Computed values

Within SevenNet-0 (machine-learned potential), a neutral O vacancy (VO) (site 2 of 2) in Sr2CdO3 (Immm) (vs. pure elements, 30 atoms/cell) is found to have a formation energy of 4.53 eV.
SrO3 (Aea2) was studied in r2SCAN meta-GGA, where its calculated band gap equals 2.78 eV.
HfNb7Al2C6 (P3m1) was studied in OFR2, where its density of states within about 0.4 eV of the Fermi level equals 0.255 states/eV per atom.
Within HSE06 hybrid DFT, the (110) RbCl2F surface (P4/mmm) (film thickness 14.0 Å) is found to have a mean distance to the nearest neighbour of 2.331 Å, a distance between the film's outermost nuclei of 11.53 Å and a shortest distance between two atoms of 2.029 Å.
Sr substituting for La (SrLa) in LaGa2Al2 (I4/mmm) (on 1 of 9 sublattice sites) was studied in r2SCAN meta-GGA, where its density of states within about 0.4 eV of the Fermi level equals 0.412 states/eV per atom.
GeSi13C2 (Cm) was studied in GFN1-xTB (tight binding), where its density of states within about 0.4 eV of the Fermi level equals 0.188 states/eV per atom.
A neutral Hg vacancy (VHg) in Cd3HgSe4 (Pm) (supercell size: 32 atoms) was studied in r2SCAN meta-GGA (remark: doubtful: the moment doesn't fit the electron count, so bands are partly filled on this k-mesh), where its net spin moment of the cell equals 1.25 μB and its largest spin moment on one atom equals 0.177 μB.
the (010) Nb3MoCN2 surface (Immm) (film thickness 10.9 Å) was studied in HSE06 hybrid DFT (remark: doubtful: it includes the strain energy of another functional's geometry), where its surface energy equals 1.85 J/m².
Within SOGGA, MnFe5Ni (I4mm) (remark: doubtful) is found to have a density of states within about 0.4 eV of the Fermi level of 1.116 states/eV per atom, a spin polarisation near the Fermi level of -1.53 % and a largest spin moment on one atom of 2.359 μB.
Pt substituting for Rh in C15 LuRh2 (Fd-3m) (1 in 16) was studied in mBEEF, where its density of states within about 0.4 eV of the Fermi level equals 0.699 states/eV per atom.
Within HSE06 hybrid DFT, a neutral Se vacancy (VSe) (site 2 of 5) in MgZn5SSe5 (Pm) (vs. pure elements, 24 atoms/cell) (remark: doubtful: it includes the strain energy of another functional's geometry) is found to have a formation energy of 3.87 eV.
V2Se3SH2 (Pm) was studied in HSE12, where its calculated band gap equals 1.57 eV.
Within HSE06 hybrid DFT, a neutral Pd-on-Zr antisite in Zr3Co2PdAl3 (P31m) (27-atom cell) is found to have a density of states within about 0.4 eV of the Fermi level of 0.477 states/eV per atom.
Within MS-PBEl, Ni2InTaO6 (R3) is found to have a largest spin moment on one atom of 1.614 μB.
SrAg2Al3 (P6/mmm) was studied in HSE06 hybrid DFT, where its density of states within about 0.4 eV of the Fermi level equals 0.232 states/eV per atom.
Sr substituting for K (SrK) (3-fold site) in K7NbAs4 (Pmn2_1) (on 1 of 14 sublattice sites) was studied in HSE06 hybrid DFT, where its substitution energy equals -0.09 eV.